Calculated properties

| Compound | Space group | System | Method | Remark | Magnetization M [Bohr magnetons per atom] |
|---|---|---|---|---|---|
| Fe5Pt4Pd | P4/mmm | (110) surface, 5.7 Å film | PBEsol | - | 1.75 |
| tetragonal EuGa2Al2 | I4/mmm | (100) slab, slab thickness = 4.2 Å | r2SCAN | - | 1.54 |
| EuIn2 | Imma | - | r2SCAN | - | 2.40 |
| CoPdNi2 | P3m1 | - | HISS | doubtful: the cells may be in different spin or electronic states, so their differences needn't come from the stated change | 0.96 |
| tetragonal Mn2Cu2N | P4/mmm | - | MS1 | - | 1.34 |
| monoclinic Gd2OS2 | P2_1/c | (110) slab, slab thickness = 10.6 Å | r2SCAN | - | 2.80 |
| orthorhombic Ba2SrLaRuZnO8 | Amm2 | - | r2SCAN | - | 0.21 |
| GdTe3 | Cmcm | sheet, 1 layer | HSE03 | - | 1.75 |
| trigonal IrCo3Ni2 | P3m1 | - | LDA | - | 1.01 |
| MnPd2Al4 | C2/m | - | PBEsol | - | 0.26 |
| monoclinic HfVO4 | C2/m | (100) slab, slab thickness = 18.1 Å | vdW-DF-cx | - | 0.17 |
| Fe4Al3Si | P4/mmm | (110) surface, 9.9 Å film | LDA | - | 0.43 |
| Nb2IrAl3 | - | (10-10)-oriented slab, film thickness ~9 Å, plane indexed on the ordered lattice, Co replacing the outermost Al atoms | HISS | - | 0.21 |
| tetragonal MnAu5In | P4/mmm | - | r2SCAN | - | 0.67 |
| tetragonal PtNi3 | I4/mmm | (100) slab, slab thickness = 5.4 Å | r²SCAN+rVV10 | - | 0.74 |
| Nb2Co7 | - | (001) film, about 12 Å thick, with Ru for the outermost Co | PBEsol | - | 0.24 |